DFT results

We ran PET-OMat-S (machine-learned potential) on CuZnH3 (Pm-3m) and found that its elastic constant C11 is 73.77 GPa, its elastic constant C12 is 70.52 GPa and its elastic constant C44 is -36.50 GPa.